Simulation summary

tantalum on the Al sublattice at the Σ3 (112)[1-10] symmetric tilt grain boundary in RuAl with the CsCl structure, 1.15 solute atoms per nm²
functional: r2SCAN meta-GGA
remark: not checked against measurements
minimum E_seg with respect to an equivalent bulk RuAl site (negative if bound): -0.13 eV